DFT results

DD-PBE0 on HSE06 geometries run on wurtzite AlN (space group P63mc), N on Al's site, charge +1, spin 1/2, about Cs symmetry, nucleus: N with 1 N at 1.44 Å and 3 Al at 1.98 to 2.11 Å, 1.44 Å from the atom with the most spin finished: isotropic hyperfine parameter A_iso of ¹⁴N = 0.52 MHz, axial part b of the ¹⁴N hyperfine interaction (A∥ = a_iso + 2b) = 4.12 MHz, e²Qq/h (¹⁴N) = 5.97 MHz, N↑ − N↓ in the atom's Voronoi cell = 0.062 electrons